Within r²SCAN+D3(BJ), PBr3 [P63] (+0.5% biaxial strain in the (0001) plane) is found to have an energy relative to the unstrained cell of 0.015 meV/atom and a mean in-plane stress, positive in tension of 0.043 GPa.